First-principles data

Si vacancy near the HfO2/Si(001) interface, site coordinated to 4 Si in the Si layer, 4.6 Å below its upper (001) interface with HfO2 (interface 1) by DFT-HSE06 (remark: one site in one model; the defect moves or rebonds away from this site) -> net spin moment (charge state -2) 0.00 μB, shortest distance across the vacancy, Si-Si (charge state -2) 2.41 Å
gaseous SiF2BrI, name: bromodifluoroiodosilane by binary-encounter-Bethe (BEB) theory on Hartree-Fock orbitals with an ωB97M-V threshold (remark: not checked against measurements) -> total electron-impact ionization cross section at 12 eV 0.429 Å², total electron-impact ionization cross section at 15 eV 2.02 Å², total electron-impact ionization cross section at 20 eV 4.66 Å², total electron-impact ionization cross section at 30 eV 8.46 Å², total electron-impact ionization cross section at 50 eV 11.5 Å², total electron-impact ionization cross section at 70 eV 12.0 Å²
Ti5Si3 (space group P6_3/mcm), migration of a lattice Si atom into a neighboring V_Si site, 3.02 Å hop along (-0.22, 0, 0.5) in fractional coordinates by RPBE (remark: not checked against measurements; not relaxed in its magnetic state) -> energy barrier 2.10 eV
glassy TiO2, reaction Ti-O + NH3 → Ti-NH2 + H-O of one molecule with one Ti-O bond, bare site, one typical 1.92 Å bond, target Ti with 6 O neighbors, leaving O with 3 Ti neighbors, angles to the bond 97° and 155° by r²SCAN+rVV10 (remark: a learned potential made the glass) -> Bader charge of the attacked Ti 2.31 e, Bader charge of the leaving O -1.18 e
bare Rh(111) surface, O atom (bonded to C, and to Rh of the surface) of intact adsorbed EtCOOH, surface coverage 1.01 nm⁻² by r²SCAN+rVV10 -> bond length O-C 1.23 Å, bond length O-Rh (to the surface) 2.11 Å, height above the adsorbate-free surface's top heavy atom 2.2 Å
wurtzite GaN doped with 33.3% Sb on the cation sites, zero stress, one Ga32Sb16N48 special quasirandom structure (SQS) by r²SCAN+rVV10 (remark: not checked against measurements; functionals disagree widely) -> electromechanical coupling kt² 6.3 %
Au (space group Fm-3m), Ag_Au at the (111) CTB by r²SCAN (VASP) -> Bader charge of Ag (on the site nearest the fault plane) 0.3 e, shortest Ag-Au distance (on the site nearest the fault plane) 2.914 Å, displacement of Ag off its site (on the site nearest the fault plane) 0.00 Å, Bader charge of Ag (far from the fault) 0.3 e, shortest Ag-Au distance (far from the fault) 2.911 Å, displacement of Ag off its site (far from the fault) 0.00 Å
zincblende SiC, O–O defect pair (OC–OC), lowest-energy structure taken separately for each charge by DD-r²SCAN (remark: the pair may not be bound; not checked against measurements) -> transition level above valence band (+4/+2) 0.83 eV, pressure coefficient of the transition level's height above the valence band (+4/+2) 6 meV/GPa, pressure coefficient of the transition level's depth below the conduction band (+4/+2) -8 meV/GPa
wurtzite Al0.67Sc0.33N(0001) sandwiched between short-circuited Ti-terminated TiB2(0001) electrodes, single-domain ordered alloy film of 8 cation planes, less abundant cation in zigzag chains, atomically sharp contacts to AlB2-type TiB2 strained to the film by LDA on r²SCAN+rVV10 geometries (remark: the same calculation in r2SCAN+rVV10 missed its lab check; the electrode is strained by up to 6.8%; sensitive to spin; includes any change in the interface's bonding) -> change in the electron barrier on polarization switching (pointing away from the electrode minus toward it) -0.98 eV
slab model of the monoclinic HfO2 (110) surface (P21/c, free-standing, 8 cation layers), each surface carrying 2 added H2O per 38 Å² by PBEsol on r²SCAN+rVV10 geometries (remark: not checked against measurements; sensitive to the arrangement of H) -> magnitude of the difference between its faces' vacuum levels 0.01 eV
o-HfO2 (Pca2₁, polar) with 1.56% of O sites vacant and uncompensated, lattice-matched to the (001) plane of the polar phase at -2% biaxial strain, in its own lowest-energy orientation, Hf32O63 supercell by DFT-r2SCAN (remark: not checked against measurements) -> calculated band gap (counting any defect levels) 2.1 eV
dimerized Si(100)-(2×1) slab bearing one OH per dimer along one side of the row and one H per dimer along the other, reaction O-H* + Ru(EtCp)2 → O-Ru(EtCp)* + EtCpH (Ru(EtCp)2 = bis(ethylcyclopentadienyl)ruthenium) at a full inhibitor layer of (dimethylamino)trimethylsilane (bound by SiMe3(NMe2) + H* → SiC3H9* + C2H7N; 3.4 per nm²), less one molecule per cell,, 10 Pa gas pressure, 1.18 nm² cell by transition-state theory on optB88-vdW//r²SCAN+rVV10 (remark: not checked against measurements; a higher saddle may lie on the way; a spectator ligand has slipped on or left its metal; an unconfirmed saddle; with estimated vibrations) -> log10 of the rate constant of the reaction from the adsorbed state in s⁻¹ (250 °C) -24.4
NH adlayer on the Al-terminated γ-TiAl(110) surface, periodic surface cell of 1.37 square nanometres by r²SCAN+rVV10//rev-vdW-DF2 (remark: not checked against measurements; the surface itself rearranges; lies above a mixture of thinner and denser layers in rev-vdW-DF2; the slab's lower magnetic state isn't used) -> mean formation energy per adsorbate (11.0 per nm², against NH3(g) and H2(g)) -0.93 eV
GeH4 on the pristine trigonal α-quartz SiO2 (0001) surface closed by siloxane bridges, non-dissociative adsorption, θ = 0.70 nm⁻² by HSE06-D3//r²SCAN+rVV10 (remark: not checked against measurements) -> adsorption energy (negative if bound) -0.25 eV
Li-Ti co-doped h-BN-like AlN (4.17% Li, 8.33% Ti of cation sites), constrained to be planar, zero stress, one Al42Ti4Li2N48 special quasirandom structure (SQS) by r²SCAN+rVV10 (remark: not checked against measurements) -> lattice constant a 3.314 Å, lattice constant c 4.141 Å
(0001) surface of wurtzite CoO bearing 5.7 bridging OH groups per square nanometre, representing cobalt native oxide, bis(ethylcyclopentadienyl)ruthenium adsorbed on a full inhibitor layer of acetylacetone (enol) (bound by Hacac + OH* → C5H7O2* + H2O; 2.8 per nm²), less one molecule per cell,, 1.40 nm² periodic slab model by transition-state theory on optB88-vdW//r²SCAN+rVV10 (remark: not checked against measurements; this method nearly closes the oxide's gap; with estimated vibrations) -> Arrhenius activation energy of molecular desorption (250 °C) 0.91 eV, log10 of the rate constant of molecular desorption in s⁻¹ (150 °C) 7.4, log10 of the rate constant of molecular desorption in s⁻¹ (250 °C) 9.5, log10 of the rate constant of molecular desorption in s⁻¹ (350 °C) 10.9
substitutional P on the Ti site 4.5 Å below the Si-terminated C49-TiSi2(021) surface, axes a < c < b, P relaxes off the site by RPBE on rescaled rev-vdW-DF2 geometries (remark: the same calculation in rev-vdW-DF2 missed its lab check on pure metals; the real surface would probably be partly covered by its own adatoms; metastable, as a structure with a displaced host atom lies over 1 eV lower) -> substitution energy (P taken from gaseous PH3 minus 3/2 H2, Ti returned to solid Ti) 4.51 eV
shorted BaTiO3 FeCAP (P4mm phase, (001) orientation) with RuO2-terminated SrRuO3(001) on both sides, 17 cation planes thick, ending in BaO, cubic perovskite SrRuO3 strained to fit the film, abrupt single-domain model, with Ca in place of all the outermost cations at its top interface, polarized away from the top interface, planes counted from the interface that the polarization points away from by r²SCAN+rVV10 (remark: not checked against measurements) -> out-of-plane polar cation-anion offset in cation plane 13 0.07 Å, out-of-plane polar cation-anion offset in cation plane 14 0.09 Å, out-of-plane polar cation-anion offset in cation plane 15 0.07 Å, out-of-plane polar cation-anion offset in cation plane 16 0.08 Å, out-of-plane polar cation-anion offset in cation plane 17 0.10 Å
polar orthorhombic (Pca21) Hf0.5Zr0.5O2 with Ce on 6.25% of the cation sites, (111) film, biaxial strain ε = -3%, one Hf15Zr15Ce2O64 quasirandom cell, lowest-lying unconstrained +P to −P path found, 32 f.u. by r²SCAN+rVV10 -> volume per cation site (at the transition state) 33.31 Å³, calculated band gap (at the transition state) 2.4 eV
the gas-phase reaction CH2CHI → CH2CH + I by PBE0-D3(BJ) -> reaction enthalpy at 298 K 265.7 kJ/mol, reaction entropy at 298 K and 1 bar 131 J/(mol K)
o-Hf0.5Zr0.5O2 (Pca2₁, polar) with 1.56% of O sites vacant and uncompensated, unstressed, one Hf16Zr16O63 SQS, uniform polarization inversion, polar → tetragonal → reversed polar by DFT-PBEsol (remark: not checked against measurements) -> switching barrier 58.7 meV per formula unit, energy of the reversed state relative to the start, with the dopants left in place -0.3 meV per formula unit, spontaneous polarization (half the charge switched along c) 55.4 μC/cm²
a-Ga2O3 with interstitial O, site whose q = 0 relaxed structure is a peroxide, Ga–O distances 1.89 and 2.02 Å to one O and 1.88 and 2.05 Å to its partner, n-type limit with E_F at the CBM, ½O2 reservoir by DFT-r2SCAN (remark: a learned potential made the glass; not checked against measurements, and a related check on crystals missed; one site in one model) -> formation energy (charge 0) 1.39 eV, formation energy (charge -2) -1.58 eV
substitutional fluorine impurity (F_O) in amorphous InGaZnO4, oxygen site, nearest neighbors in the defect-free cell: Ga 1.89 Å, Zn 2.07 Å, In 2.13 Å, Zn 2.15 Å by DFT-HSE06 (remark: a learned potential made the glass; not checked against measurements; one site in one model) -> reaction energy of filling the O vacancy (negative if favourable) (from ½F2, charge 0 when empty and +1 when filled, Fermi level at the conduction band minimum) -4.33 eV, reaction energy of filling the O vacancy (negative if favourable) (from ½F2, charge +2 when empty and +1 when filled, Fermi level at the conduction band minimum) -3.90 eV
Mo(110), with half a layer of O in threefold hollows (2×1), after adsorbing 7.2 F per nm², removal of one surface atom as Mo(g), 1.12 nm² cell by rev-vdW-DF2//r²SCAN+rVV10 (remark: not checked against measurements; a rebuilt layer, which a real surface needn't reach; an upper bound) -> removal energy (at the easiest site found, with any ligands taken from the surface) 7.65 eV